Calculated properties

| Formula | Symmetry | Case | Theory | Electron affinity [eV] |
|---|---|---|---|---|
| Mg2STe | #8 | (010) surface, 6.5 Å thick film | HSE06 | 2.89 |